Simulation summary

We ran HSE06 on a pair made of an indium-for-gallium substitution and a gallium vacancy defect in gallium mononitride (-1 charge state, spin-1, near-Cs symmetry) and found that its net spin magnetization summed over all Ga sites is -0.03 electrons, its net spin magnetization summed over all In sites is 0.00 electrons and its net spin magnetization summed over all N sites is 2.03 electrons.